{"compound": "rutile GeO2 (P42/mnm) with Ta on 2.08% of the Ge sites (7.5×10²⁰ cm⁻³)", "system": "periodic array of neutral dopants, at the undoped r2SCAN lattice", "method": "r²SCAN", "remark": "not checked against measurements; dopant states pin the Fermi level, so the carrier count is an estimate", "change from spin-orbit coupling in the Fermi level's depth in the band (undoped host with as many electrons in rigid bands) [eV]": 0.000}
{"compound": "GaAs (F-43m) with Ca on 6.25% of the Ga sites (1.4×10²¹ cm⁻³)", "system": "periodic array of neutral dopants, at the undoped r2SCAN lattice", "method": "r²SCAN", "remark": "not checked against measurements", "change from spin-orbit coupling in the Fermi level's depth in the band (undoped host with as many holes in rigid bands) [eV]": 0.102}
{"compound": "BP (F-43m) with Se on 6.25% of the P sites (2.7×10²¹ cm⁻³)", "system": "periodic array of neutral dopants, at the undoped r2SCAN lattice", "method": "r²SCAN", "remark": "not checked against measurements", "change from spin-orbit coupling in the Fermi level's depth in the band (undoped host with as many electrons in rigid bands) [eV]": 0.000}